We ran DFT (r2SCAN) on 8H-SiC (+1.8% shear strain between [11-20] and [1-100]) and found that its lowest photon energy hν with α ≥ 10 μm⁻¹ is 5.067 eV, its optical reflectivity at a wavelength of 589 nm is 20.39 %, its n at 589 nm is 2.647, its k (589 nm) is 0.000, its n at 193 nm is 3.981 and its k (193 nm) is 1.097. In the lab, unstrained SiC (4H, P63mc) shows a refractive index of 2.64 (at 600 nm).
We ran r2SCAN+D3(BJ) on Te$_2$O$_2$SeS (#6) (-1% biaxial strain in the (001) plane) and found that its lowest photon energy hν with α ≥ 10 μm⁻¹ is 2.489 eV, its optical reflectivity at a wavelength of 589 nm is 33.42 %, its n at 589 nm is 3.738, its k (589 nm) is 0.089, its n at 193 nm is 1.177 and its k (193 nm) is 1.794.
We ran PBEsol+D3(BJ) on LaCu$_2$BiO$_2$Se$_2$ (#35) and found that its lowest photon energy hν with α ≥ 10 μm⁻¹ is 1.652 eV, its optical reflectivity at a wavelength of 589 nm is 36.75 %, its n at 589 nm is 3.731, its k (589 nm) is 1.102, its n at 193 nm is 1.796 and its k (193 nm) is 2.272.
When Al7InN8 (P-3m1) is calculated with hybrid DFT (HSE06), the lowest photon energy hν with α ≥ 10 μm⁻¹ is 6.385 eV, the optical reflectivity at a wavelength of 589 nm is 14.61 %, the n at 589 nm is 2.237, the k (589 nm) is 0.000, the n at 193 nm is 2.879 and the k (193 nm) is 0.161.
When BiInO3 (Pna21) (+2.25% biaxial strain in the (100) plane, other dimensions held) is calculated with DFT (r2SCAN), the lowest photon energy hν with α ≥ 10 μm⁻¹ is 3.564 eV, the optical reflectivity at a wavelength of 589 nm is 17.70 %, the n at 589 nm is 2.453, the k (589 nm) is 0.000, the n at 193 nm is 1.935 and the k (193 nm) is 1.452.
When SrRu$_2$S$_6$ (#162) is calculated with r2SCANh, the lowest photon energy hν with α ≥ 10 μm⁻¹ is 1.191 eV, the optical reflectivity at a wavelength of 589 nm is 38.00 %, the n at 589 nm is 3.897, the k (589 nm) is 1.078, the n at 193 nm is 1.971 and the k (193 nm) is 1.663.
When BaF$_2$ (#194) (at 8 GPa) is calculated with TPSSh, the lowest photon energy hν with α ≥ 10 μm⁻¹ is 8.494 eV, the optical reflectivity at a wavelength of 589 nm is 6.012 %, the n at 589 nm is 1.650, the k (589 nm) is 0.000, the n at 193 nm is 1.787 and the k (193 nm) is 0.000. Experimentally, BaF2 (phase not stated) at ambient pressure has a refractive index of 1.4741 (cubic).
When LiLa2RuO6 (P21/c) is calculated with hybrid DFT (HSE06), the lowest photon energy hν with α ≥ 10 μm⁻¹ is 3.544 eV, the optical reflectivity at a wavelength of 589 nm is 16.78 %, the n at 589 nm is 2.388, the k (589 nm) is 0.000, the n at 193 nm is 2.868 and the k (193 nm) is 0.559.
When Ba$_2$Sc$_2$O$_5$ (#14) is calculated with hybrid DFT (HSE06), the lowest photon energy hν with α ≥ 10 μm⁻¹ is 6.171 eV, the optical reflectivity at a wavelength of 589 nm is 7.644 %, the n at 589 nm is 1.764, the k (589 nm) is 0.000, the n at 193 nm is 2.405 and the k (193 nm) is 0.231.
We ran hybrid DFT (HSE06) on Be2Si2PAs3 (C2) and found that its lowest photon energy hν with α ≥ 10 μm⁻¹ is 3.604 eV, its optical reflectivity at a wavelength of 589 nm is 26.99 %, its n at 589 nm is 3.162, its k (589 nm) is 0.001, its n at 193 nm is 2.235 and its k (193 nm) is 2.994.
We ran r2SCAN-L on SrW2Se6 (C2/m) and found that its lowest photon energy hν with α ≥ 10 μm⁻¹ is 0.906 eV, its optical reflectivity at a wavelength of 589 nm is 31.01 %, its n at 589 nm is 2.932, its k (589 nm) is 1.240, its n at 193 nm is 1.716 and its k (193 nm) is 1.547.
When Pb$_3$In$_2$O$_6$ (#139) is calculated with DFT (r2SCAN), the lowest photon energy hν with α ≥ 10 μm⁻¹ is 2.635 eV, the optical reflectivity at a wavelength of 589 nm is 23.12 %, the n at 589 nm is 2.844, the k (589 nm) is 0.146, the n at 193 nm is 2.279 and the k (193 nm) is 1.662.
We ran hybrid DFT (HSE06) on Cd$_2$Zn$_3$S$_4$Te (#160) (on the lattice of Mg2Zn3S4Te) and found that its lowest photon energy hν with α ≥ 10 μm⁻¹ is 3.507 eV, its optical reflectivity at a wavelength of 589 nm is 19.03 %, its n at 589 nm is 2.547, its k (589 nm) is 0.036, its n at 193 nm is 2.740 and its k (193 nm) is 1.844.
When Ta2O5 (Pnma) (on the lattice of V2O5) is calculated with DFT (r2SCAN), the lowest photon energy hν with α ≥ 10 μm⁻¹ is 4.495 eV, the optical reflectivity at a wavelength of 589 nm is 14.07 %, the n at 589 nm is 2.200, the k (589 nm) is 0.000, the n at 193 nm is 2.220 and the k (193 nm) is 1.006. When unstrained Ta2O5 (phase not stated) is measured, the refractive index is 2.28 (at 400 nm).
When InGa$_4$AlN$_6$ (#143) (-1.5% uniaxial strain along [0001], other dimensions held) is calculated with DFT (r2SCAN), the lowest photon energy hν with α ≥ 10 μm⁻¹ is 3.869 eV, the optical reflectivity at a wavelength of 589 nm is 17.68 %, the n at 589 nm is 2.451, the k (589 nm) is 0.001, the n at 193 nm is 2.760 and the k (193 nm) is 1.052.
When Sr$_2$GeO$_4$ (#139) is calculated with LAK, the lowest photon energy hν with α ≥ 10 μm⁻¹ is 4.947 eV, the optical reflectivity at a wavelength of 589 nm is 10.19 %, the n at 589 nm is 1.938, the k (589 nm) is 0.000, the n at 193 nm is 2.359 and the k (193 nm) is 0.374.
When TeSe$_3$O$_8$ (#6) (+2% uniaxial strain along [010]) is calculated with DD-r2SCANH, the lowest photon energy hν with α ≥ 10 μm⁻¹ is 5.937 eV, the optical reflectivity at a wavelength of 589 nm is 11.09 %, the n at 589 nm is 1.998, the k (589 nm) is 0.000, the n at 193 nm is 3.087 and the k (193 nm) is 0.676.
When KAuSe$_2$O$_8$ (#2) is calculated with DFT (r2SCAN), the lowest photon energy hν with α ≥ 10 μm⁻¹ is 2.962 eV, the optical reflectivity at a wavelength of 589 nm is 11.53 %, the n at 589 nm is 2.028, the k (589 nm) is 0.000, the n at 193 nm is 1.438 and the k (193 nm) is 0.329.
When Cu2CdSiS4 (I-42m) is calculated with DFT (r2SCAN), the lowest photon energy hν with α ≥ 10 μm⁻¹ is 2.825 eV, the optical reflectivity at a wavelength of 589 nm is 23.81 %, the n at 589 nm is 2.900, the k (589 nm) is 0.121, the n at 193 nm is 2.250 and the k (193 nm) is 1.465.
When BeCu$_2$GeS$_4$ (#82) (-1.5% biaxial strain in the (001) plane) is calculated with DFT (PBEsol), the lowest photon energy hν with α ≥ 10 μm⁻¹ is 1.676 eV, the optical reflectivity at a wavelength of 589 nm is 29.90 %, the n at 589 nm is 2.933, the k (589 nm) is 1.126, the n at 193 nm is 2.481 and the k (193 nm) is 1.722.
We ran DFT (PBEsol) on Sr$_2$CdPBi (#36) and found that its lowest photon energy hν with α ≥ 10 μm⁻¹ is 1.670 eV, its optical reflectivity at a wavelength of 589 nm is 44.65 %, its n at 589 nm is 4.625, its k (589 nm) is 1.334, its n at 193 nm is 1.039 and its k (193 nm) is 1.767.
We ran hybrid DFT (HSE06) on Zn3InAlSe6 (R3) (+1.5% biaxial strain in the (0001) plane) and found that its lowest photon energy hν with α ≥ 10 μm⁻¹ is 3.697 eV, its optical reflectivity at a wavelength of 589 nm is 19.10 %, its n at 589 nm is 2.553, its k (589 nm) is 0.001, its n at 193 nm is 2.360 and its k (193 nm) is 1.604.
We ran DFT (PBEsol) on chalcopyrite AgAlSe$_2$ (+1.6% uniaxial strain along [110]) and found that its lowest photon energy hν with α ≥ 10 μm⁻¹ is 2.653 eV, its optical reflectivity at a wavelength of 589 nm is 26.24 %, its n at 589 nm is 3.083, its k (589 nm) is 0.220, its n at 193 nm is 2.015 and its k (193 nm) is 2.047. Experiment gives unstrained AgAlSe2 (chalcopyrite, I-42d) a refractive index of 2.47.
When HgN$_4$H$_8$Cl$_2$ (#12) is calculated with DD-r2SCANH, the lowest photon energy hν with α ≥ 10 μm⁻¹ is 6.984 eV, the optical reflectivity at a wavelength of 589 nm is 6.691 %, the n at 589 nm is 1.698, the k (589 nm) is 0.000, the n at 193 nm is 2.027 and the k (193 nm) is 0.038.
We ran DD-RSH-CAM on HfSn4S4Se6 (P3m1) (+2% biaxial strain in the (0001) plane) and found that its lowest photon energy hν with α ≥ 10 μm⁻¹ is 2.456 eV, its optical reflectivity at a wavelength of 589 nm is 29.61 %, its n at 589 nm is 3.377, its k (589 nm) is 0.176, its n at 193 nm is 2.482 and its k (193 nm) is 2.263.
We ran LAK on AlAsSiS (#156) (+1% biaxial strain in the (0001) plane, other dimensions held) and found that its lowest photon energy hν with α ≥ 10 μm⁻¹ is 3.148 eV, its optical reflectivity at a wavelength of 589 nm is 23.50 %, its n at 589 nm is 2.882, its k (589 nm) is 0.000, its n at 193 nm is 2.451 and its k (193 nm) is 1.790.
When ilmenite ZnSnO$_3$ (+0.75% shear strain between [11-20] and [0001]) is calculated with DFT (r2SCAN), the lowest photon energy hν with α ≥ 10 μm⁻¹ is 3.788 eV, the optical reflectivity at a wavelength of 589 nm is 12.75 %, the n at 589 nm is 2.111, the k (589 nm) is 0.001, the n at 193 nm is 2.141 and the k (193 nm) is 0.692.
When HfZrMo4O16 (C2) (+1% biaxial strain in the (001) plane) is calculated with DFT (PBEsol), the lowest photon energy hν with α ≥ 10 μm⁻¹ is 3.330 eV, the n at 589 nm is 2.590, the k (589 nm) is 0.000 and the n at 193 nm is 2.144.
We ran hybrid DFT (HSE06) on Ag$_2$InGaS$_4$ (#121) and found that its lowest photon energy hν with α ≥ 10 μm⁻¹ is 3.046 eV, its optical reflectivity at a wavelength of 589 nm is 19.86 %, its n at 589 nm is 2.593, its k (589 nm) is 0.182, its n at 193 nm is 2.395 and its k (193 nm) is 1.384.
We ran MS-PBEl on SbGaO$_3$ (#62) and found that its lowest photon energy hν with α ≥ 10 μm⁻¹ is 2.785 eV, its optical reflectivity at a wavelength of 589 nm is 23.30 %, its n at 589 nm is 2.867, its k (589 nm) is 0.001, its n at 193 nm is 2.168 and its k (193 nm) is 1.801.
When Li$_2$ZnSiS$_2$Te$_2$ (#5) is calculated with DFT (PBEsol), the lowest photon energy hν with α ≥ 10 μm⁻¹ is 2.648 eV, the optical reflectivity at a wavelength of 589 nm is 26.29 %, the n at 589 nm is 3.100, the k (589 nm) is 0.112, the n at 193 nm is 2.195 and the k (193 nm) is 2.123.
We ran TASK on RbAgC$_2$N$_2$ (#166) and found that its lowest photon energy hν with α ≥ 10 μm⁻¹ is 5.211 eV, its optical reflectivity at a wavelength of 589 nm is 4.154 %, its n at 589 nm is 1.512, its k (589 nm) is 0.000, its n at 193 nm is 1.976 and its k (193 nm) is 0.136.